baddeleyite-type HfO₂, defect pair of a carbon-on-oxygen substitution and a tantalum-on-hafnium substitution (C_O–Ta_Hf), charge 0, spin 1/2, on the O site with 4 Hf at a mean 2.20 Å, about C1 symmetry, nucleus: Hf with 6 O at 2.03 to 2.25 Å and 1 C at 2.34 Å, 2.34 Å from the atom with the most spin / PBEsol on HSE06 geometries (remark: hardly checked against measurements for such a metal; this charge is never the stable one; the isotropic part lacks core polarization) / A_iso(¹⁷⁷Hf) 68.4 MHz / axial part (A∥ − A_iso)/2 of the ¹⁷⁷Hf hyperfine tensor 12.6 MHz